Simulation summary

According to a switching path (energies and Berry phases in r²SCAN), triclinic Mg$_2$Zr$_5$O$_{12}$ [P1, triclinic] has an intrinsic ferroelectric switching field E$_{sw}$ of 75.3 MV/cm.